DFT results

orthorhombic CoIr2W in Cmcm was studied in RPA@r2SCAN, where its energy of formation equals -0.25 eV per atom.

Within PBEsol+SOC, BaNi4O8 in R-3m is found to have a net moment of 0.15 μB per atom.

trigonal CdMgSe6Zn4 in P3m1 (uniaxial strain ε = -1.5% along [1-100]) was studied in PET-OMat-S+D3(BJ) (machine-learned potential), where its volume equals 24.0 Å³ per atom.

MnCo2Al2Ga2 in F222 was studied in PET-OMat-S (machine-learned potential), where its volume equals 13.4 Å³ per atom.

Within PET-MAD-S 1.6 (machine-learned potential), tetragonal BiCdPSr2 in P4/mmm (remark: without LO-TO splitting) is found to have a top optical phonon of 387 cm⁻¹.

Within HSE06, rhombohedral Br6In2KSc in R3 (pressurized to 3 GPa) is found to have a calculated band gap of 3.27 eV.

Within HSE06, triclinic BrCl3CrCu in P1 (remark: not the ground state) is found to have a net moment of 0.00 μB per atom.

monoclinic FeHfNaTe4 in Cm was studied in PBEsol, where its density of states within about 0.2 eV of the Fermi level equals 0.489 states/eV per atom, its spin polarisation near the Fermi level equals -59.35 % and its largest spin moment on one atom equals 0.635 μB.